Simulation summary

interstitial Al atom in a-SiO2 with an OH:Si ratio of 1:6, charge +3, Fermi level at mid-gap, mean over cells' lowest sites by HSE06 on r2SCAN geometries (remark: not checked against measurements; the glass is a bond-switching model; the glass settled further in some cells) => insertion energy relative to an isolated Al atom -1.02 eV
Ge-doped rutile TiO2 (1 Ge replacing Ti in 8 formula units), (101) film clamped to the lattice of RuO2, space group P-1, the ideal rutile cell's axes, single domain at 0 K and fixed strain by PBEsol (remark: the same calculation in r2SCAN+rVV10 missed its lab check; undoped rutile TiO2 comes out much too soft) => large-signal out-of-plane permittivity over ±1 MV/cm 159, electric-field-induced polarisation normal to the film plane at 1 MV/cm 13.99 μC/cm2, ESD (1 MV/cm, field normal to film) 6.68 J/cm³